Calculated properties

tetragonal ZrHfGe2O8 [No. 119] was studied in RPBE+U, where its volume equals 12.2 Å³/atom. Within r2SCAN, CaMn2SbBi [P3m1] is found to have a largest spin moment on one atom of 3.955 μB. cubic carbon (C) [No. 227] was studied in HSE06@PBE, where its computed band gap equals 5.25 eV. As measured, it has a band gap of 5.45 eV (diamond, undoped). monoclinic InSc2YN4 [No. 10] was studied in PBEsol, where its formation energy equals -1.65 eV/atom. triclinic Sn2SiGeO8 [No. 1] was studied in PBEsol, where its longest distance from Ge to its first shell of neighbours equals 1.751 Å. Within GFN1-xTB (tight binding), W2S3Se [P3m1] is found to have a volume of 17.4 Å³/atom. hexagonal molybdenum monophosphide (+1% biaxial strain in the (10-10) plane) was studied in SevenNet-l3i5 (machine-learned potential), where its lowest optical phonon at the zone centre (negative if imaginary) equals 318.2 cm⁻¹. Within PET-OMat-S (machine-learned potential), monoclinic CoRu [No. 8] is found to have a lowest optical phonon at the zone centre (negative if imaginary) of 114.3 cm⁻¹. Within PBE, Pt3NiGe2Si2 [Pm] is found to have a volume of 15.4 Å³/atom. orthorhombic Eu2Ca2Li5As5 [No. 63] was studied in PBE+U, where its largest spin moment on one atom equals 6.730 μB. Within PBE, cubic Ni7Fe [No. 225] is found to have a volume of 11.0 Å³/atom. Within LDA, Sb2O4Se [C2/m] (at 6 GPa) is found to have a density of states within about 0.2 eV of the Fermi level of 0.357 states/eV per atom.